First-principles data

According to HSE06, ZnZr3Ti2 (P4/mmm) has a compression modulus of 104 GPa.
At the PET-OMat-S (machine-learned potential) level, MgPd2Ag3 (P6/mmm) shows a compression modulus of 90 GPa.